DFT results

Calculations on MoO2Br2 (space group Cc, monoclinic) (+4.5% shear, axes [001] and [010]) with LDA yield a conduction-band effective mass of 0.60 m_0.